Calculated properties

| formula | symmetry | system | functional | lowest optical phonon at the zone centre (negative if imaginary) [cm⁻¹] |
|---|---|---|---|---|
| Lu2VCrO6 | P4/mmm | - | SevenNet-0 (machine-learned potential) | -247.6 |
| hexagonal close-packed Pt | - | - | MACE-MPA-0 (machine-learned potential) | -27.10 |
| SiGeO$_{4}$ | I4$_{1}$md | +2% strain applied along the [001] axis | rigid-ion Morse (force field) | 195.6 |
| SnBaCs$_{2}$Br$_{2}$Cl$_{4}$ | I4/mmm | - | PET-MAD-S 1.6 (machine-learned potential) | -45.07 |